rev-vdW-DF2 run on surface-bound Mo(HCl)(NH) on (001)-oriented, Mo/N-terminated beta-phase Mo2N (remark: some starts fell apart, so it may be short-lived) finished: d_min(Mo_ads-Mo_surf) = 2.39 Å, smallest bond length between N of the adsorbate and Mo of the surface = 2.15 Å, Mo–Cl bond distance in the adsorbate = 2.50 Å, Cl–H bond distance in the adsorbate = 1.32 Å, Mo–N bond distance in the adsorbate = 1.93 Å, N–H bond distance in the adsorbate = 1.02 Å
rev-vdW-DF2 run on Mo(cyclo[C(CH2CH2)CHCHCHCH]) adsorbed on Mo(110) finished: d_min(Mo_ads-Mo_surf) = 2.40 Å, smallest bond length between C of the adsorbate and Mo of the surface = 2.18 Å, smallest bond length between H of the adsorbate and Mo of the surface = 2.03 Å, maximum C-C bond length within the adsorbate = 1.54 Å, C–H bond distance in the adsorbate = 1.18 Å, Mo–C bond distance in the adsorbate = 2.56 Å